Computed values

We ran r2SCAN, from the optical spectrum on MnP-type palladium monogermanide in Pnma, no. 62 and found that its plasma energy of the free electrons is 5.16 eV.